transition-state theory on HSE06-D3(BJ)//r2SCAN+rVV10 predicts that TiCl4 adsorbed on a full inhibitor layer of acetylacetone (enol) (bound by Hacac + OH* → C5H7O2* + H2O; 2.0 per nm²), less one molecule per cell, on amorphous TiO2 with 4.1 OH per nm² (1.46 nm² cell, gas at 10 Pa) (remark: not checked against measurements; a better pose may have been missed; one patch of a glass that a learned potential made; with estimated vibrations) has a log10(equilibrium coverage) of the molecularly adsorbed species at 250 °C, as a fraction of sites and with reactions neglected of -1.2.
transition-state theory on rev-vdW-DF2//r2SCAN+rVV10 predicts that HfCl4 adsorbed on a full inhibitor layer of CF3C2H4SH (bound by CF3C2H4SH → C3H4SF3* + ½ H2; 5.7 per nm²) on clean Ru(0001) (A = 1.57 nm², P = 10 Pa) (remark: not checked against measurements; with estimated vibrations) has a log10(equilibrium coverage) of the molecularly adsorbed species at 250 °C, as a fraction of sites and with reactions neglected of -11.0.
transition-state theory on r2SCAN+rVV10 gives (2,4-dimethylpentadienyl)(ethylcyclopentadienyl)ruthenium adsorbed on a full inhibitor layer of aniline (bound by aniline → C6H6N* + ½ H2; 5.4 per nm²) on bare Cu(111) (1.48 nm² cell, gas at 10 Pa) (remark: not checked against measurements; with estimated vibrations) a log10(equilibrium coverage) of the molecularly adsorbed species at 250 °C, as a fraction of sites and with reactions neglected of -10.8.
transition-state theory on rev-vdW-DF2//r2SCAN+rVV10 predicts that bis(ethylcyclopentadienyl)ruthenium adsorbed on a full inhibitor layer of (dimethylamino)trimethylsilane (bound by SiMe3(NMe2) → SiC3H9* + C2H6N*; 1.2 per nm²) on (2×1)-O/W(110) with 1/2 ML of O at 3-fold sites (A = 1.70 nm², P = 10 Pa) (remark: not checked against measurements; with estimated vibrations) has a log10(equilibrium coverage) of the molecularly adsorbed species at 250 °C, as a fraction of sites and with reactions neglected of -6.2.
transition-state theory on optB88-vdW//r2SCAN+rVV10 predicts that GeCl4 adsorbed on amorphous HfO2 with 6.7 OH per nm² (1.19 nm² cell, gas at 10 Pa) (remark: not checked against measurements; one patch of a glass that a learned potential made) has a log10(equilibrium coverage) of the molecularly adsorbed species at 250 °C, as a fraction of sites and with reactions neglected of -3.4.
transition-state theory on r2SCAN+rVV10 predicts that tricarbonyl(trimethylenemethane)ruthenium adsorbed on a full inhibitor layer of (dimethylamino)dimethyl(3,3,3-trifluoropropyl)silane (bound by SiMe2(C2H4CF3)(NMe2) + H* → SiC5H10F3* + C2H7N; 2.1 per nm²), less one molecule per cell, on a-SiO₂ (4.1 OH/nm²) (A = 1.45 nm², P = 10 Pa) (remark: not checked against measurements; one patch of a glass that a learned potential made; the slab has a lower form; with estimated vibrations) has a log10(equilibrium coverage) of the molecularly adsorbed species at 250 °C, as a fraction of sites and with reactions neglected of -8.1.
transition-state theory on rev-vdW-DF2//r2SCAN+rVV10 predicts that MoCl5 adsorbed on a full inhibitor layer of benzaldehyde (bound by benzaldehyde → benzaldehyde*; 2.2 per nm²) on TiN (100), bare (A = 1.78 nm², P = 10 Pa) (remark: not checked against measurements; with estimated vibrations) has a log10(equilibrium coverage) of the molecularly adsorbed species at 400 °C, as a fraction of sites and with reactions neglected of 0.0.
transition-state theory on optB88-vdW//r2SCAN+rVV10 predicts that tricarbonyl(trimethylenemethane)ruthenium adsorbed on a full inhibitor layer of octylphosphonic acid (bound by OctPO3H2 + NH2* → PC8H18O3* + NH3; 4.3 per nm²), less one molecule per cell, on NH₂/NH-terminated amorphous Si₃N₄ (4.3 NH₂/nm², 4.3 NH/nm²) (A = 1.16 nm², P = 10 Pa) (remark: not checked against measurements; energies may be too low, as the slab itself rearranged; one patch of a glass that a learned potential made; the reference layer relaxed to a lower form; the slab has a lower form; with estimated vibrations) has a log10(equilibrium coverage) of the molecularly adsorbed species at 250 °C, as a fraction of sites and with reactions neglected of -5.4.